Calculated properties

TaWC₂ [P3m1] by DFT-PBE (remark: doubtful: it includes the strain energy of another functional's geometry) -> formation energy per atom 0.26 eV atom⁻¹
InAlO3 [P63/mmc] by HSE06@PBE -> computed energy band gap 3.99 eV
Mg2Zn2SSe2Te [Fmm2], 1 + 1 superlattice by MACE-MPA-0 (machine-learned potential) -> mean atomic volume 26.0 Å³/atom
HfSSe, nanosheet, two layers, parallel, S over S by DFT (LDA) (remark: doubtful) -> electron affinity χ 5.38 eV
MoTe₂, nanosheet, two layers, turned 180°, Te over a hollow by rev-vdW-DF2 -> ionization potential 5.11 eV
Cd₂PCl, nanosheet, two layers, parallel, Cd over a hollow by PBE+D3 (remark: doubtful) -> work function Φ 4.57 eV
Co₂NiIrAl₄ [P4/mmm], 1 + 1 superlattice by DFT-PBEsol -> ρ 8.243 g/cm3, average distance from each atom to its closest neighbor 2.485 Å, lattice parameter a 4.074 Å, cell parameter along the c axis 5.786 Å, average nearest-neighbor distance around Ni (CN = 8) 2.471 Å, average nearest-neighbor distance around Ir (CN = 8) 2.526 Å
BiSbSe₃, nanosheet, two layers, turned 180°, Se over a deeper Se by r²SCAN+D3(BJ) (remark: doubtful) -> electron affinity χ 4.87 eV
BiSbSe₂Te, nanosheet, two layers, turned 180°, Se over Te by PBE+D3(BJ) -> bilayer binding energy 0.389 J/m^2
In3GaTeSeS2 [P3m1], 2 + 2 superlattice by optB86b-vdW (remark: doubtful: it includes the strain energy of another functional's geometry) -> formation energy per atom -0.48 eV atom⁻¹
PtSSe, nanosheet, two layers, turned 180°, Se over Pt by DFT (LDA) -> computed lowest direct band-gap energy E_dir 1.038 eV
ZrSSe, nanosheet, two layers, parallel, Se over Zr by DFT (LDA) (remark: doubtful) -> ionization potential 5.75 eV
MoS2, sheet by LAK -> electron affinity χ 4.22 eV
Pd₂GeSi [Pmc2₁] by rSCAN (remark: doubtful: it includes the strain energy of another functional's geometry) -> formation energy per atom -0.44 eV atom⁻¹
SiGeTeS₃ [P1], 1 + 1 superlattice by PET-MAD-S 1.6+D3(BJ) (machine-learned potential) -> mean atomic volume 25.5 Å³/atom
Co2AgPd [P-6m2], 1 + 1 superlattice by PET-OMat-S (machine-learned potential) -> modulus of rigidity (Hill average) 55.63 GPa, modulus of elasticity (Hill average) 147.7 GPa, elastic tensor component C11 235.6 GPa, elastic tensor component C12 119.4 GPa, elastic tensor component C13 85.42 GPa, elastic tensor component C33 235.8 GPa
CoRh [P4/nmm], 2 + 2 superlattice by DFT-PBE -> ρ 10.67 g/cm3, average distance from each atom to its closest neighbor 2.533 Å, lattice parameter a 2.653 Å, cell parameter along the c axis 7.157 Å, average nearest-neighbor distance around Co (CN = 12) 2.573 Å, average nearest-neighbor distance around Rh (CN = 12) 2.655 Å
Sc₂ZrAs₂S₂ [Pmmm] by DFT-PBEsol -> electronic DOS in a window of about ±0.4 eV centered on the Fermi energy 0.357 states/eV per atom
InGaS₂, nanosheet by PBE+D3(BJ) -> lattice parameter a 3.721 Å, average distance from each atom to its closest neighbor 2.444 Å, out-of-plane distance between the outermost atoms 4.950 Å
SnS₂, nanosheet, two layers, parallel, S over S by SevenNet-l3i5+D3(BJ) (machine-learned potential) -> bilayer binding energy 0.210 J/m^2
MnFe₂Co [P-6m2] by DFT-r2SCAN -> total magnetic moment per atom 2.66 μB/atom
Nb3Hg [Pm-3n] by DFT-r2SCAN -> computed energy band gap 0.00 eV
AlInGaP2As [Pmm2], 1 + 1 superlattice by DFT-PBE (remark: doubtful) -> mean electronic dielectric constant ε∞ 10.94, direction-averaged n(0) 3.307
MoWSSe₃ [P3m1], 1 + 1 superlattice by PBE+D3(BJ) -> mean atomic volume 19.1 Å³/atom